Calculated properties

| crystal | case | functional | Voronoi spin population of the atom [electrons] |
|---|---|---|---|
| elemental silicon-I | Al_Si–Cr_i, charge 0, spin 5/2, about C3v symmetry, nucleus: Si with 4 Si at 2.35 to 2.36 Å, 4.5 Å from the atom with the most spin, mean of 6 alike | r2SCAN on HSE06 geometries | 0.010 |
| 4H-carborundum | Zn_Si, 4H polytype, charge +1, spin 3/2, on the hexagonal site of Si, about C3v symmetry, nucleus: Si with 4 C at 1.87 to 1.89 Å, 1.87 Å from the atom with the most spin, mean of 3 alike | r2SCAN on HSE06 geometries | 0.006 |